DFT results

crystal & theory & remark & result \\
\hline
AgNb0.75Sb0.25O3/CaHfO3 on SrTiO3(001) & a dielectric-dependent hybrid with spin–orbit coupling & this method failed a lab check: barrier for electrons & electron barrier from the first layer into the second layer 3.256 eV \\
SrZrO$_3$/SrZr$_x$Hf$_{1-x}$O$_3$ (x = 0.75) interface grown on SrZrO$_3$(001) & a dielectric-dependent hybrid with spin–orbit coupling & this method failed a lab check: barrier for electrons & electron barrier from the first layer into the second layer 0.099 eV \\
Zn0.8125Cd0.1875Se/In0.3125Ga0.6875As0.625P0.375 on Ge(110) & HSE06 with spin–orbit coupling & this method failed a lab check: barrier for electrons & electron barrier from the first layer into the second layer 0.043 eV \\
In$_x$Al$_{1-x}$P (x = 0.1875)/GaAs interface grown on GaAs(001) & HSE06 with spin–orbit coupling & - & electron barrier from the first layer into the second layer 0.140 eV; hole barrier from the first layer into the second layer -0.874 eV; calculated band gap of the first layer 2.039 eV; calculated band gap of the second layer 1.304 eV \\
β-(Al$_x$In$_{1-x}$)$_2$O$_3$ (x = 0.75)/β-Ga$_2$O$_3$ interface grown on β-Al$_{0.5}$In$_{0.25}$Ga$_{1.25}$O$_3$(010) & a dielectric-dependent hybrid with spin–orbit coupling & - & electron barrier from the first layer into the second layer -0.823 eV; calculated band gap of the first layer 6.049 eV; calculated band gap of the second layer 4.993 eV \\
Zn$_x$Cd$_{1-x}$S (x = 0.25)/Ge interface grown on Ge(110) & HSE06 with spin–orbit coupling & this method failed a lab check: barrier for electrons & electron barrier from the first layer into the second layer 0.324 eV \\
Al0.5Ga0.5Sb/InAs on GaSb(001) & HSE06 with spin–orbit coupling & - & electron barrier from the first layer into the second layer -1.292 eV; hole barrier from the first layer into the second layer 0.371 eV; calculated band gap of the first layer 1.184 eV; calculated band gap of the second layer 0.263 eV \\
In$_{0.0625}$Ga$_{0.9375}$As$_{0.25}$P$_{0.75}$/AlP interface grown on AlP(001) & HSE06 with spin–orbit coupling & - & electron barrier from the first layer into the second layer -0.569 eV; hole barrier from the first layer into the second layer 0.829 eV; calculated band gap of the first layer 1.990 eV; calculated band gap of the second layer 2.250 eV \\
LaGaO3/SrHf0.5Ti0.5O3 on LaGaO3(001) & a dielectric-dependent hybrid with spin–orbit coupling & this method failed a lab check: barrier for electrons & electron barrier from the first layer into the second layer -1.121 eV \\
β-AlIn$_x$Ga$_{1-x}$O$_3$ (x = 0.25)/β-(Al$_x$Ga$_{1-x}$)$_2$O$_3$ (x = 0.375) interface grown on β-Al$_{1.25}$Ga$_{0.75}$O$_3$(001) & a dielectric-dependent hybrid with spin–orbit coupling & - & electron barrier from the first layer into the second layer 0.230 eV; calculated band gap of the first layer 5.860 eV; calculated band gap of the second layer 6.058 eV \\
In$_x$Al$_{1-x}$As (x = 0.875)/InAs$_{1-x}$P$_x$ (x = 0.875) interface grown on InAs$_{0.125}$P$_{0.875}$(110) & HSE06 with spin–orbit coupling & - & electron barrier from the first layer into the second layer 0.167 eV; hole barrier from the first layer into the second layer 0.440 eV; calculated band gap of the first layer 0.620 eV; calculated band gap of the second layer 1.227 eV \\
In$_{0.9375}$Al$_{0.0625}$As$_{0.75}$Sb$_{0.25}$/Al$_x$Ga$_{1-x}$Sb (x = 0.25) interface grown on GaSb(001) & HSE06 with spin–orbit coupling & - & electron barrier from the first layer into the second layer 0.962 eV; hole barrier from the first layer into the second layer -0.257 eV; calculated band gap of the first layer 0.175 eV; calculated band gap of the second layer 0.880 eV \\
SrZrO3/KNbO3 on KNbO3(001) & a dielectric-dependent hybrid with spin–orbit coupling & this method failed a lab check: barrier for electrons & electron barrier from the first layer into the second layer -2.562 eV \\
Hg0.125Mg0.875Se0.625Te0.375/Hg0.4375Cd0.5625Se0.75Te0.25 on CdSe(001) & HSE06 with spin–orbit coupling & - & electron barrier from the first layer into the second layer -1.230 eV; hole barrier from the first layer into the second layer -0.570 eV; calculated band gap of the first layer 2.209 eV; calculated band gap of the second layer 0.409 eV \\
β-(Al$_x$Ga$_{1-x}$)$_2$O$_3$ (x = 0.125)/β-(Al$_x$Ga$_{1-x}$)$_2$O$_3$ (x = 0.375) interface grown on β-Al$_{0.75}$Ga$_{1.25}$O$_3$(001) & a dielectric-dependent hybrid with spin–orbit coupling & - & electron barrier from the first layer into the second layer 0.471 eV; calculated band gap of the first layer 5.407 eV; calculated band gap of the second layer 5.937 eV \\
In$_{0.0625}$Al$_{0.9375}$As$_{0.4375}$Sb$_{0.5625}$/In$_{0.1875}$Ga$_{0.8125}$As$_{0.75}$Sb$_{0.25}$ interface grown on InP(001) & HSE06 with spin–orbit coupling & - & electron barrier from the first layer into the second layer -0.711 eV; hole barrier from the first layer into the second layer -0.201 eV; calculated band gap of the first layer 1.467 eV; calculated band gap of the second layer 0.555 eV \\
MgS$_{1-x}$Te$_x$ (x = 0.4375)/Hg$_x$Mg$_{1-x}$Se (x = 0.3125) interface grown on ZnTe(001) & HSE06 with spin–orbit coupling & - & electron barrier from the first layer into the second layer -1.260 eV; hole barrier from the first layer into the second layer 0.193 eV; calculated band gap of the first layer 2.927 eV; calculated band gap of the second layer 1.861 eV \\
Hg$_x$Mg$_{1-x}$Se (x = 0.25)/CdS$_{1-x}$Te$_x$ (x = 0.5625) interface grown on ZnTe(001) & HSE06 with spin–orbit coupling & - & electron barrier from the first layer into the second layer -0.085 eV; hole barrier from the first layer into the second layer -0.827 eV; calculated band gap of the first layer 2.112 eV; calculated band gap of the second layer 1.200 eV \\
In$_x$Ga$_{1-x}$Sb (x = 0.25)/In$_{0.75}$Al$_{0.25}$As$_{0.6875}$Sb$_{0.3125}$ interface grown on InP$_{0.75}$Sb$_{0.25}$(110) & HSE06 with spin–orbit coupling & - & electron barrier from the first layer into the second layer -0.417 eV; hole barrier from the first layer into the second layer 0.505 eV; calculated band gap of the second layer 0.566 eV \\
Sr0.5Pb0.5Zr0.25Ti0.75O3/PbZrO3 on SrSnO3(001) & a dielectric-dependent hybrid with spin–orbit coupling & this method failed a lab check: barrier for electrons & electron barrier from the first layer into the second layer 0.636 eV \\
In0.4375Ga0.5625As/In0.625Ga0.375As on InP(001) & HSE06 with spin–orbit coupling & - & electron barrier from the first layer into the second layer -0.076 eV; hole barrier from the first layer into the second layer -0.016 eV; calculated band gap of the first layer 0.627 eV; calculated band gap of the second layer 0.536 eV \\
LaGaO$_3$/BaTiO$_3$ interface grown on BaTiO$_3$(001) & a dielectric-dependent hybrid with spin–orbit coupling & this method failed a lab check: barrier for electrons & electron barrier from the first layer into the second layer -1.926 eV \\
La$_x$Y$_{1-x}$ScO$_3$ (x = 0.5)/La$_{0.5}$Y$_{0.5}$Al$_{0.75}$Lu$_{0.25}$O$_3$ interface grown on SrTiO$_3$(001) & a dielectric-dependent hybrid with spin–orbit coupling & this method failed a lab check: barrier for electrons & electron barrier from the first layer into the second layer 0.569 eV \\
Al$_{0.0625}$Ga$_{0.9375}$P$_{0.875}$Sb$_{0.125}$/AlAs interface grown on Al$_{0.3125}$Ga$_{0.6875}$As(001) & HSE06 with spin–orbit coupling & - & electron barrier from the first layer into the second layer -0.019 eV; hole barrier from the first layer into the second layer 0.496 eV; calculated band gap of the first layer 1.502 eV; calculated band gap of the second layer 1.979 eV \\